Simulation summary

RPBE//rev-vdW-DF2 predicts that the reaction Ir(hfac)(CO)2(g) + 15/4 O2(g) → Ir(s) + 5/2 CF2O(g) + 9/2 CO2(g) + HF(g) (hfac: hexafluoroacetylacetonate) (remark: this method missed its lab check, putting depositions too far uphill) has a ΔE_rxn (electronic) of -16.72 eV, a ΔG at 200 °C with each gas at 1 bar of -19.01 eV, a ΔG at 300 °C with each gas at 1 bar of -19.47 eV and a ΔG at 400 °C with each gas at 1 bar of -19.94 eV. r²SCAN+rVV10//rev-vdW-DF2 gives the reaction WBr5(g) + 5 SiH(CH3)3(g) → W(s) + 5 SiBr(CH3)3(g) + 5/2 H2(g) (remark: this method missed its lab check, putting depositions too far uphill) a ΔE_rxn (electronic) of -4.26 eV, a ΔG at 200 °C with each gas at 1 bar of -4.94 eV, a ΔG at 300 °C with each gas at 1 bar of -5.07 eV and a ΔG at 400 °C with each gas at 1 bar of -5.20 eV.